{"formula": "am-InGaZnO4", "case": "In atom (with a share of the trapped electrons; neighbours O at 2.13, 2.26, 2.32, 2.33 and 2.60 Å; nearest metal In at 2.93 Å; 2.01 Å from the defect) at an O vacancy holding one H (charge -1; as H on metal; the missing O was bonded to 2 In, 1 Ga and 1 Zn; nearest metals In at 1.6 Å, In at 2.0 Å, Zn at 2.2 Å, Ga at 3.3 Å and Ga at 3.4 Å)", "xc": "r2SCAN", "remark": "a learned potential made the glass; metals trap two of the electrons, and in HSE06 such forms are almost never as stable as charge +1", "change in atomic-sphere s occupancy Δns (same atom, with the defect minus without)": 0.14}